DFT results

DFT-PBEsol predicts that Ti₂N₂O (Cmc2₁, orthorhombic) (on the lattice of Ge2N2O) has a nearest-neighbor distance averaged over all atoms of 1.831 Å and a mean distance between the titanium site and the 4 closest atoms of 1.864 Å.
DFT-r2SCAN predicts that Nb₂TaN₃ (P6̄m2, hexagonal) (on the lattice of Nb2VN3) has a nearest-neighbor distance averaged over all atoms of 2.176 Å and a mean distance between the tantalum site and the 6 closest atoms of 2.178 Å.
DFT (LDA) predicts that a 2D sheet of BiSbTe₃ (+6% biaxial strain in its plane) has a nearest-neighbor distance averaged over all atoms of 3.080 Å, a thickness between the outermost atoms of 6.931 Å, a smallest first-neighbour distance of bismuth of 3.074 Å and a longest Bi–X distance (X = first-shell neighbor) of 3.245 Å.
DFT-r2SCAN gives LiBiTi₂O₆ (R3, rhombohedral) (+2% biaxial strain in the (0001) plane, other dimensions held) a nearest-neighbor distance averaged over all atoms of 1.929 Å and a longest Bi–X distance (X = first-shell neighbor) of 2.481 Å.
DFT-PBE gives a sheet of BaPbSn2F8 (+1.5% biaxial strain in its plane) a nearest-neighbor distance averaged over all atoms of 2.252 Å, a thickness between the outermost atoms of 6.491 Å, a smallest first-neighbour distance of tin of 2.048 Å and a longest Sn–X distance (X = first-shell neighbor) of 2.305 Å.
DFT-PBE predicts that YScInN₃ (P3m1, trigonal) (+2.4% shear strain between [11-20] and [0001]) has a nearest-neighbor distance averaged over all atoms of 2.309 Å, a smallest first-neighbour distance of nitrogen of 2.262 Å and a longest N–X distance (X = first-shell neighbor) of 2.433 Å.
DFT-r2SCAN gives a 2D sheet of Hf₄TiSe₁₀ (+2% biaxial strain in its plane) a nearest-neighbor distance averaged over all atoms of 2.650 Å, a thickness between the outermost atoms of 3.083 Å, a smallest first-neighbour distance of hafnium of 2.658 Å and a longest Hf–X distance (X = first-shell neighbor) of 2.696 Å.
DFT-PBEsol gives a sheet of Mo2ReS6 a nearest-neighbor distance averaged over all atoms of 2.372 Å, a thickness between the outermost atoms of 3.152 Å, a cell parameter a of 3.128 Å, a unit-cell edge length b of 16.52 Å and a mean distance between the molybdenum site and the 6 closest atoms of 2.397 Å.
DFT-PBE gives SnGe₃Si₂N₈ (Pm, monoclinic) (+3% shear strain between [010] and [001]) a nearest-neighbor distance averaged over all atoms of 1.808 Å, a smallest first-neighbour distance of tin of 1.970 Å and a longest Sn–X distance (X = first-shell neighbor) of 2.029 Å.
DFT-PBEsol gives a sheet of WCrO6 a nearest-neighbor distance averaged over all atoms of 1.718 Å, a thickness between the outermost atoms of 6.087 Å, a cell parameter a of 3.581 Å, a unit-cell edge length b of 3.837 Å and a mean distance between the chromium site and the 5 closest atoms of 1.834 Å.
DFT-PBE gives YScGaN₃ (P3m1, trigonal) (+1.5% biaxial strain in the (0001) plane, other dimensions held) a nearest-neighbor distance averaged over all atoms of 2.287 Å, a smallest first-neighbour distance of scandium of 2.266 Å and a longest Sc–X distance (X = first-shell neighbor) of 2.334 Å.
DFT-PBEsol gives TiV₄Mo (F4̄3m, cubic) (+1.6% uniaxial strain along [001], other dimensions held) a nearest-neighbor distance averaged over all atoms of 2.602 Å, a smallest first-neighbour distance of vanadium of 2.459 Å and a longest V–X distance (X = first-shell neighbor) of 2.486 Å.
DFT-PBEsol predicts that Co4GeSi3 (R3) (+3% biaxial strain in the (0001) plane, other dimensions held) has a nearest-neighbor distance averaged over all atoms of 2.333 Å, a smallest first-neighbour distance of cobalt of 2.327 Å and a longest Co–X distance (X = first-shell neighbor) of 2.826 Å.
PBE+D3(BJ) gives Mo₄SSe₃Te₄ (P3m1, trigonal) (+1.6% biaxial strain in the (0001) plane, other dimensions held) a nearest-neighbor distance averaged over all atoms of 2.599 Å, a smallest first-neighbour distance of selenium of 2.548 Å and a longest Se–X distance (X = first-shell neighbor) of 2.558 Å.
DFT-PBEsol predicts that CoNi2Si6 (P-3m1) (+2.4% uniaxial strain along [0001], other dimensions held) has a nearest-neighbor distance averaged over all atoms of 2.311 Å, a smallest first-neighbour distance of cobalt of 2.298 Å and a longest Co–X distance (X = first-shell neighbor) of 2.311 Å.
DFT-PBE gives a 2D sheet of PbSTe a nearest-neighbor distance averaged over all atoms of 2.911 Å, a thickness between the outermost atoms of 4.098 Å, a cell parameter a of 3.804 Å and a mean distance between the lead site and the 6 closest atoms of 3.027 Å.
DFT-PBEsol predicts that a 2D sheet of InS (on the lattice of InSe) has a nearest-neighbor distance averaged over all atoms of 2.556 Å, a thickness between the outermost atoms of 4.984 Å and a mean distance between the sulfur site and the 3 closest atoms of 2.556 Å.
DFT-PBE predicts that Cd₂Zn₂S₃Se (P3m1, trigonal) (on the lattice of Mg2Zn2S3Se) has a nearest-neighbor distance averaged over all atoms of 2.409 Å and a mean distance between the cadmium site and the 4 closest atoms of 2.489 Å.
DFT (LDA) gives MnRh3B2C2 (P-6m2) (+2.4% uniaxial strain along [0001], other dimensions held) a nearest-neighbor distance averaged over all atoms of 1.975 Å, a smallest first-neighbour distance of carbon of 1.546 Å and a longest C–X distance (X = first-shell neighbor) of 1.546 Å.
DFT-PBEsol gives TiVMn₂B₂ (Fmm2, orthorhombic) (+3% shear strain between [010] and [100]) a nearest-neighbor distance averaged over all atoms of 2.179 Å, a smallest first-neighbour distance of vanadium of 2.207 Å and a longest V–X distance (X = first-shell neighbor) of 2.826 Å.
DFT-r2SCAN predicts that InGaAl₂O₆ (R3, rhombohedral) (+2% uniaxial strain along [0001], other dimensions held) has a nearest-neighbor distance averaged over all atoms of 1.925 Å, a smallest first-neighbour distance of oxygen of 1.892 Å and a longest O–X distance (X = first-shell neighbor) of 2.268 Å.
DFT-PBE gives NbTaN₂ (P6̄m2, hexagonal) (-1.5% biaxial strain in the (0001) plane, other dimensions held) a nearest-neighbor distance averaged over all atoms of 2.192 Å, a smallest first-neighbour distance of tantalum of 2.189 Å and a longest Ta–X distance (X = first-shell neighbor) of 2.204 Å.
DFT-r2SCAN predicts that SnSiO₄ (Cmmm, orthorhombic) (+2.25% shear strain between [001] and [010]) has a nearest-neighbor distance averaged over all atoms of 1.827 Å, a smallest first-neighbour distance of tin of 2.013 Å and a longest Sn–X distance (X = first-shell neighbor) of 2.071 Å.
DFT-PBEsol gives Ge₃Si₃N₈ (C2, monoclinic) (-3% biaxial strain in the (100) plane, other dimensions held) a nearest-neighbor distance averaged over all atoms of 1.734 Å, a smallest first-neighbour distance of silicon of 1.705 Å and a longest Si–X distance (X = first-shell neighbor) of 1.732 Å.
DFT-PBEsol predicts that TiCrN₂ (P2/m, monoclinic) (+1.5% shear strain between [001] and [010]) has a nearest-neighbor distance averaged over all atoms of 2.025 Å, a smallest first-neighbour distance of titanium of 2.015 Å and a longest Ti–X distance (X = first-shell neighbor) of 2.147 Å.
PBE+D3(BJ) gives Ti₃MoS₈ (P6̄m2, hexagonal) (on the lattice of W3MoS8) a nearest-neighbor distance averaged over all atoms of 2.391 Å and a mean distance between the titanium site and the 6 closest atoms of 2.388 Å.
DFT-PBE predicts that BaSrZr₂O₆ (P4mm, tetragonal) (on the lattice of BaSrTi2O6) has a nearest-neighbor distance averaged over all atoms of 2.138 Å and a mean radius of the first coordination shell around the zirconium site of 1.998 Å.
DFT-PBEsol gives FeRhNi₂ (F4̄3m, cubic) (on the lattice of FeCoNi2) a nearest-neighbor distance averaged over all atoms of 2.403 Å and a mean distance between the rhodium site and the 8 closest atoms of 2.403 Å.
DFT-PBE gives HfAlC₂ (R3̄m, rhombohedral) (+2% biaxial strain in the (0001) plane, other dimensions held) a nearest-neighbor distance averaged over all atoms of 2.268 Å, a smallest first-neighbour distance of aluminum of 2.257 Å and a longest Al–X distance (X = first-shell neighbor) of 2.257 Å.
DFT-PBE predicts that MgBi2 (P6/mmm) (on the lattice of AgBi2) has a nearest-neighbor distance averaged over all atoms of 3.216 Å and a mean distance between the magnesium site and the 14 closest atoms of 3.541 Å.
DFT-PBEsol gives Ru₂Co₃Ni₃ (P4̄m2, tetragonal) (on the lattice of Fe2Co3Ni3) a nearest-neighbor distance averaged over all atoms of 2.453 Å and a mean distance between the ruthenium site and the 12 closest atoms of 2.463 Å.
DFT-PBE gives SrAg₄PbO₄ (C2, monoclinic) (+3% biaxial strain in the (010) plane, other dimensions held) a nearest-neighbor distance averaged over all atoms of 2.160 Å, a smallest first-neighbour distance of silver of 2.103 Å and a longest Ag–X distance (X = first-shell neighbor) of 2.136 Å.